First-principles data

According to DD-r²SCAN, a nitrogen-for-oxygen substitution in theta-Al₂O₃ (3-coordinate O site, mean O–Al bond length 1.79 Å, spin-only moments 1 μB (charge 0) and 0 μB (charge -1), charge -1 in a higher-lying local minimum) has a mass-weighted lattice relaxation ΔQ between the 0 and -1 charge states of 1.35 amu^½ Å and a largest atomic displacement between the 0 and -1 charge states of 0.14 Å. At the GGA-PBEsol level, the band of the scissor of CH2 bonded to C and N (mixed with the antisymmetric deformation of CH3 bonded to C; the higher in wavenumber of 2 such; one mode per cell) at the reacting site before the step N-Hf(NH2)(NEtMe)2* + NH3 → N-Hf(NH2)2(NEtMe)* + HNEtMe (earlier: Hf(NEtMe)4 binds at N-H and loses NEtMe as HNEtMe, then NH3 replaces the grafted group's NEtMe with NH2, releasing HNEtMe) on β-Si3N4(0001) with 6.0 NH2 and 6.0 NH per nm² (1.5 nm² cell) (remark: not checked against measurements; rough, from few k-points) shows an IR intensity per cell summed over both in-plane directions of 3.2 km/mol. According to HISS, an oxygen interstitial in A-type La₂O₃ (total magnetization (μB): 1 for q = -1, 0 for q = -2) (remark: one charge is never the lowest (negative U); such values missed their lab check) has a lattice relaxation energy in charge state -1, starting from the relaxed structure of charge state -2 of 1.34 eV, a dimensionless Huang–Rhys coupling constant S for the defect relaxing in charge state -1 from its charge -2 geometry of 48, an energy of the effective phonon mode at charge -1, 1D configuration coordinate for the -1/-2 transition of 24 meV, a lattice relaxation energy in charge state -2, starting from the relaxed structure of charge state -1 of 1.45 eV, a dimensionless Huang–Rhys coupling constant S for the defect relaxing in charge state -2 from its charge -1 geometry of 51 and an energy of the effective phonon mode at charge -2, 1D configuration coordinate for the -1/-2 transition of 25 meV. At the HSE level, the complex formed by a sulfur-for-oxygen substitution and hydrogen in an interstitial position in monoclinic HfO₂ (global-minimum configuration found for each charge state) (remark: not checked against measurements) shows a hydrostatic strain-induced shift in formation energy for charge state q = -1 at ΔV/V = -1.5%, with EF at the valence band maximum of 133 meV, a hydrostatic strain-induced shift in formation energy for charge state q = -1 at ΔV/V = +1.5%, with EF at the valence band maximum of -116 meV, a strain-induced shift in formation energy under -2% in-plane biaxial strain on (001), q = -1, EF = E_VBM of 667 meV, a strain-induced shift in formation energy under +2% in-plane biaxial strain on (001), q = -1, EF = E_VBM of -598 meV, a strain-induced shift in formation energy for charge state q = -1 with EF at the valence band maximum, uniaxial stress along [100], ε = -1% of 89 meV and a strain-induced shift in formation energy for charge state q = -1 with EF at the valence band maximum, uniaxial stress along [100], ε = +1% of -95 meV.